First-principles data

compound  space group  system  method  remark  result
O3 adsorbed on fluorinated anatase TiO2(101), with 5.2 terminal F and 5.2 bridging F per nm²  -  coverage 0.86 per nm², intact  ωB97M-V//r²SCAN+rVV10  not checked against measurements  adsorption energy, negative when adsorption is favourable -0.21 eV
alpha-aluminum oxide  -  K(Al) center  r²SCAN with HSE06 band edges + a polaron self-interaction correction  the host's gap may be too narrow  trap level Et − Ev (-1/-2) 3.04 eV; trap depth Ec − Et (-1/-2) 5.07 eV
reaction Ga(CH3)3(g) + SiH2Cl2(g) → Ga(SiHCl2)(CH3)2(g) + CH4(g)  -  -  PBE0-D3(BJ)//ωB97X-D3(BJ)  not checked against measurements  enthalpic barrier at 298 K from infinitely separated reactants along the singlet reaction path 112.9 kJ/mol
amorphous indium gallium zinc oxide with an atomic ratio of In:Ga:Zn = 1:3:6  -  O atom (neighbours Zn at 1.88 Å (which has 4 O), Zn at 2.00 Å (5 O), Zn at 2.05 Å (4 O), In at 2.16 Å (6 O)), defect-free cell from quench 4, reconstructed into a lower-energy geometry, 1 eV spectral smearing, energy scale anchored to the experimental peak of ZnO  LAK with a full core hole on r²SCAN geometries  not checked against measurements; a learned potential made the glass  cross section at the 1st of 4 maxima in the O K-edge NEXAFS spectrum 0.98 Mb; peak absorption cross section at the oxygen K edge (2nd peak out of 4) 0.87 Mb; O K-edge absorption cross section at the 3rd of 4 peaks 0.50 Mb; O K-edge XAS peak cross-section (peak 4 of 4) 0.42 Mb
amorphous In-Ga-Zn oxide (In:Ga:Zn = 4:2:3)  -  Ga atom (bonded to 5 O; 2.47 Å from the defect) at interstitial H (charge -1; as a hydroxyl; nearest metals Zn at 2.4 Å, Ga at 2.5 Å, Zn at 3.0 Å, In at 3.2 Å and Ga at 3.3 Å)  r2SCAN  not checked against measurements; a learned potential made the glass; it may ionize in a larger cell; metals trap two of the electrons, and in HSE06 such forms are almost never as stable as charge +1; includes a lasting rearrangement of the glass; without the cell's charged background, about 0.2 eV higher per unit of positive charge; with the core hole its sign may differ  Ga 1s binding energy shift in the initial-state approximation, relative to the Ga mean in the pristine film 0.44 eV; initial-state Ga 1s core-level shift (CLS) from the same atom's binding energy in the pristine structure 0.14 eV
ordered Mg0.5Zn0.5O  Pmc21  As(Zn) center, chemically ordered alloy  DD-RSH-CAM  this charge state isn't settled  As–O nearest-neighbour bond length for charge +3 1.69 Å; Δr(As) from the lattice site, q = +3 0.03 Å; As–O nearest-neighbour bond length for charge +1 1.79 Å; Δr(As) from the lattice site, q = +1 0.04 Å
diamond (carbon)  -  V(C)-V(C), lowest formation energy configuration for each q  HSE06  the spin is unsure  lowest eigenvalue of the elastic dipole tensor in charge state 0 (positive for lattice expansion) -13.8 eV; second-largest principal component of the elastic dipole tensor for charge state 0 (positive if the defect expands the lattice) 2.9 eV; maximum eigenvalue of the elastic dipole tensor Pij for q = 0 (positive = expansive) 9.9 eV
methylated amorphous SiO2 (a model of SiOCH), with 2.8 Si-CH3 and 1.4 OH per nm²  -  reaction O-H* + HfCp(OMe)3 → O-Hf(OMe)3* + CpH (HfCp(OMe)3 = (cyclopentadienyl)trimethoxohafnium), 1.45 nm² cell, gas at 10 Pa  transition-state theory on ωB97M-V//r²SCAN+rVV10  r2SCAN+rVV10 missed its lab check on sticking probabilities; one patch of a glass that a learned potential made; the slab may have a lower form; with estimated vibrations  log10 of the site-normalized net reaction rate in s⁻¹ at 150 °C, with competing channels neglected -4.6; log10 of the site-normalized net reaction rate in s⁻¹ at 250 °C, with competing channels neglected -4.6; log10 of the site-normalized net reaction rate in s⁻¹ at 350 °C, with competing channels neglected -4.6; log10 of the site-normalized net reaction rate in s⁻¹ at 450 °C, with competing channels neglected -4.6
4H-silicon carbide  -  B(C)-H(i), 4H polytype, charge 0, on the C site with 4 Si at 1.89 Å, atom: Si with 3 C at 1.88 to 1.91 Å and 1 B at 1.94 Å, 1.9 Å from the defect  r2SCAN  -  net Bader charge on Si in the ground state 2.60 e; defect-induced change in the Bader charge on silicon -0.13 e
amorphous indium gallium zinc oxide with an atomic ratio of In:Ga:Zn = 2:1:1  -  O atom (bonded to 2 In and 1 Zn; 3.42 Å from the defect) at interstitial H (charge -1; as a hydroxyl; nearest metals Zn at 2.4 Å, Ga at 2.9 Å, In at 2.9 Å, In at 2.9 Å and In at 3.0 Å)  LAK on r²SCAN geometries  such values missed their lab check; a learned potential made the glass; it may ionize in a larger cell; metals trap two of the electrons, and in HSE06 such forms are almost never as stable as charge +1  ¹⁷O QCC (C_Q) 2.12 MHz
In-Ga-O in the amorphous phase (In:Ga at. ratio 1:1)  -  In atom (with a share of the trapped electrons; neighbours O at 2.10, 2.15, 2.19 and 2.30 Å; nearest metal In at 2.91 Å; 2.0 Å from the defect) at an O vacancy holding one H (charge -1; as H on metal; the missing O was bonded to 3 In and 1 Ga; nearest metals In at 2.0 Å, Ga at 2.1 Å, In at 2.2 Å, In at 2.4 Å and Ga at 3.2 Å)  HSE06 ΔSCF on r²SCAN geometries  not checked against measurements; a learned potential made the glass; it may ionize in a larger cell; metals trap two of the electrons, and in HSE06 such forms are almost never as stable as charge +1; without the cell's charged background, about 0.2 eV higher per unit of positive charge  In 3d core-level shift (CLS) from the mean In binding energy in the pristine film -1.15 eV
O-doped InAs (F-43m, 6.6×10²⁰ cm⁻³, 3.7% of As sites substituted)  -  periodically arranged neutral dopants, cell fixed to the undoped r2SCAN+rVV10 one  r2SCAN  not checked against measurements  mean linear strain ε_lin if the fixed-cell constraint were released -0.517 %; linear lattice strain per unit dopant concentration -7.86 Å^3; theoretical shift in band-gap energy when only the dopants' lattice strain is included 0.085 eV
polar-oriented GaN with Si3N4 overlayers  -  Si atom (bonded to 4 N at 1.69 to 1.81 Å; 2.9 Å from the defect's centre; 3.2 Å into the amorphous Si3N4 from the interface at the N face (000-1) of GaN) at an N vacancy (charge +1; 5.5 Å into the amorphous Si3N4 from the interface at the Ga face (0001) of GaN) in a stack  HSE06  one small model of the interface  ground-state IAO charge of Si 1.45 e
P-doped Si3Ge (P-4m2) with 12.5% of the Ge sites substituted (1.5×10²¹ cm⁻³)  -  ordered alloy supercell, periodic charge-neutral doping, pristine r2SCAN lattice constants, SOC not included  LAK on r²SCAN geometries  the same calculation in HSE06 missed its lab check  theoretical ΔEg on doping (host-like band edges) -0.024 eV
nitrogen vacancy (V_N) in the vicinity of the Al2O3/Al0.25Ga0.75N(0001) interface  -  depth 4.0 Å in Al0.25Ga0.75N from interface 1 (Ga-polar (0001) Al0.25Ga0.75N/Al2O3), site with 2 Al and 2 Ga neighbours  HSE06  one site in one model; this method missed its lab check  (+3/+1) charge transition level above the VBM of Al0.25Ga0.75N 0.61 eV; CTL (+3/+1) depth below the Al0.25Ga0.75N CBM 3.11 eV; thermodynamic transition level ε(+3/+1) relative to the valence band maximum of amorphous Al2O3 0.82 eV; thermodynamic transition level (+3/+1), energy below the conduction band minimum of amorphous Al2O3 4.62 eV; (+1/0) charge transition level above the VBM of Al0.25Ga0.75N 3.32 eV; CTL (+1/0) depth below the Al0.25Ga0.75N CBM 0.40 eV
cubic scandia  Ia-3  Cr(Sc) center, at the 8a Wyckoff position with 6 O nearest neighbours, average distance 2.12 Å  r²SCAN with HSE06 band edges  less sure for a partly filled d or f shell; the host's gap may be too narrow; this method missed its lab check  trap level Et − Ev (+2/+1) 0.98 eV; trap depth Ec − Et (+2/+1) 4.71 eV; trap level Et − Ev (+1/0) 1.74 eV; trap depth Ec − Et (+1/0) 3.95 eV; trap level Et − Ev (0/-1) 4.97 eV; trap depth Ec − Et (0/-1) 0.72 eV
α-AlF3(01-12) at its fivefold site  -  reaction Al* + F* + H2(g) → AlH* + HF(g) at a top Al atom (originally bonded to 5 F), 1.92 nm² cell  ωB97M-V//r²SCAN+rVV10  not checked against measurements; a state may be metastable  ΔE_uptake of the ligand 2.28 eV
Al(acac)(CH3)2 adsorbed on Ru(10-15)  -  acac: acetylacetonate  rev-vdW-DF2  some starts fell apart, so it may be short-lived  change in zero-point energy upon adsorption -0.08 eV; q_Bader(ads) -0.13 e; work function change upon adsorption at one adsorbate per 1.69 nm² -0.64 eV; harmonic ν_max of the adsorbate 3069 cm-1
trifluoroacetylacetone (enol) adsorbed on bare W(110)  -  adsorbed without dissociation, 0.88/nm²  rev-vdW-DF2  the same calculation in r2SCAN+rVV10 missed its lab check  adsorption energy, negative when adsorption is favourable -2.91 eV
(0001) face of beta-Si3N4 carrying 6.0 NH2 and 6.0 NH groups per square nanometer  -  etch step (*N)2(*NH)Si(OCH3) + HF(g) + H2O(g) → (*N)2SiF(OCH3)···*NH2 + H2O(g) (HF adding across the Si-N back bond (to *NH), with H2O as the proton's relay), 1.50 nm² supercell  HSE06-D3(BJ)//r²SCAN+rVV10 with a CCSD(T) cluster correction  r2SCAN+rVV10 missed its lab check on barriers  activation barrier relative to the adsorbed reactants 1.26 eV; ΔETS vs. isolated reactants 0.12 eV; reverse activation energy from an intermediate 0.50 eV; overall Ea (max. rise from any state to a later one, incl. desorption) 1.52 eV
La2O3 (lanthana)  P-3m1  A-type structure, in shear on (11-20) along [0001], other stresses relaxed  r2SCAN  the indices depend on the axes' setting, which may be turned 180° about c from the usual one  lowest Christoffel eigenvalue ρv² over all propagation directions at 28% shear strain 1.3 GPa
NaAg2  Fd-3m  geometry optimized at the r²SCAN level  r²SCAN+SOC + Boltzmann transport with a constant mean free path  the same calculation in r2SCAN missed its lab check  apparent carrier concentration from the magnitude of the mean Hall coefficient at 295 K 3.64 ×10²² cm⁻³; Hall mobility μH at 295 K per nanometer of mean free path 1.24 cm²/Vs
Cu (copper)  Fm-3m  aluminum impurity atom on the (100) facet, substitutional Al on a step-edge Cu site of unreconstructed vicinal (9 -1 1), 11.4 Å wide terraces, one Al every 7.6 Å along the [011] step direction  PBEsol  converged only to about 0.04 eV  work function change relative to the clean surface -0.03 eV
gas-phase DEA reaction NbH3 + e⁻ → NbH2⁻ + H  -  -  ωB97M-V//ωB97X-D3(BJ)  not checked against measurements; a structure keeps a stray imaginary mode  thermochemical threshold at 0 K 1.84 eV
GaMe3 adsorbed on fluorinated monoclinic HfO2(-111), with 18.3 F per nm²  -  adsorbed without dissociation, 0.76/nm²  r²SCAN+rVV10  the surface is metastable, as it has a lower form  deformation energy of the surface 0.03 eV; energy cost of distorting the adsorbate from its free geometry to its adsorbed geometry 0.03 eV; ΔE_int of the deformed adsorbate and slab -0.66 eV; nonlocal dispersion component of E_ads -0.36 eV
parallel-aligned InSe homobilayer with AbbA-BccB stacking order  -  vertical pressure Pz = 1 GPa, site labels in bottom-up order, uppercase anions  optB86b-vdW  not checked against measurements  Δφ (electrostatic potential in vacuum, above minus below) -12.7 mV; interlayer shear mode (SM) frequency for rigid layers 16.4 cm-1; rigid-layer breathing mode frequency 29.2 cm-1; site-averaged interlayer electrostatic potential difference φ_upper − φ_lower -13.4 mV
reaction HfCl4(g) + SiH2Cl2(g) → Hf(SiHCl2)Cl3(g) + HCl(g)  -  -  CCSD(T)//ωB97X-D3(BJ)  not checked against measurements  molar reaction enthalpy ΔrH at T = 298 K 195.9 kJ/mol
gaseous nOctSH  -  name: 1-octanethiol  ωB97M-V//ωB97X-D3(BJ)  -  S 3p character of the vertically ionized orbital 89 %; C 2p character of the vertically ionized orbital 6 %; r_rms of the orbital vacated on vertical ionisation 1.6 Å
gas-phase dipolar dissociation e⁻ + [ZnBr2]2 → ZnBr2⁺ + ZnBr2⁻ + e⁻  -  -  B2GP-PLYP-D3(BJ)//ωB97X-D3(BJ)  not checked against measurements  thermochemical threshold at 0 K 10.50 eV
Si3N4 on the polar faces of Al0.25Ga0.75N  -  N atom (bonded to 3 Ga at 1.86 to 1.88 Å; 4.0 Å from the defect's centre; 0.8 Å into the Al0.25Ga0.75N from the interface at the N face (000-1) of Al0.25Ga0.75N) at a Si dangling bond (backed by three N) (charge -1; 1.0 Å into the amorphous Si3N4 from the interface at the N face (000-1) of Al0.25Ga0.75N) in a stack  r²SCAN ΔSCF on HSE06 geometries  atoms' shifts narrowly missed their lab check; one small model of the interface  N 1s core-level shift (CLS) referenced to the same atom in the defect-free cell -0.38 eV
In-Ga-O in the amorphous phase (In:Ga at. ratio 1:5)  -  O atom (neighbours Ga at 1.89 Å (which has 3 O), Ga at 1.91 Å (5 O), In at 2.04 Å (6 O); 3.63 Å from the defect) at an O vacancy holding one H (charge 0; as H on metal; the missing O was bonded to 3 Ga; nearest metals Ga at 1.9 Å, Ga at 1.9 Å, Ga at 2.0 Å, Ga at 3.1 Å and Ga at 3.6 Å)  r2SCAN  not checked against measurements; a learned potential made the glass; this form is never the stable one in HSE06  contact hyperfine parameter for O-17 -67.9 MHz; ¹⁷O hyperfine principal value (smallest in magnitude) -57.0 MHz; principal ¹⁷O hyperfine coupling constant of intermediate magnitude -57.6 MHz; principal value of A(¹⁷O) with the largest magnitude -89.0 MHz
Si on the Al site at the coincidence interface between RuAl(110) and N-terminated TiN(111)  -  lowest-energy site, one solute atom per 1.64 nm², 13:21 surface unit cell match, twist angle 11.3°, TiN strain 1.7% and -1.2%  r2SCAN  an idealized interface, with no sites tried inside the TiN  shortest Si-Ru distance from the solute 2.44 Å; shortest Si-Al distance from the solute 2.91 Å; Si solute charge from Bader analysis 0.59 e; volume of the Voronoi polyhedron around the Si solute 12.6 Å^3